## SiGe [P3m1], at 1 GPa
Tersoff (force field) results
lowest zone-center optical phonon frequency (negative if imaginary): 104.1 cm^-1